A (100)-cut slab of intermetallic V5Mo2 (around 9 Å thick, {332} surface in the parent cubic setting, substitutional Cr on the outermost V sites) was studied in HISS, where its calculated band gap equals 0.0 eV.
Within r2SCAN, a (10-10)-oriented surface of intermetallic CrRh2 [No. 189] (12.2 Å slab) (remark: doubtful) is found to have a calculated band gap of 0.0 eV.
Within HSE06, intermetallic BaRh2Zn [No. 166] is found to have a calculated band gap of 0.0 eV.
Within HSE06, the (11-20) surface of KScS2 [R-3m] (3.8 Å film) is found to have a calculated band gap of 3.9 eV.
Within MS-B86bl, a (101)-oriented surface of intermetallic Nb3Pd2 [No. 139] (11.0 Å slab) is found to have a calculated band gap of 0.0 eV.
Within vdW-DF-cx+SOC, CaCo2Sn2 [I4/mmm] is found to have a calculated band gap of 0.0 eV.
The (010) surface of Na5InO4 [Pmmn] (7.6 Å film) was studied in HISS, where its calculated band gap equals 3.2 eV.
Within HSE06, a (11-20)-cut slab of potassium platinum fluoride (KPtF6) (approximately 7 Å thick, with H on the outermost F sites) is found to have a calculated band gap of 0.0 eV.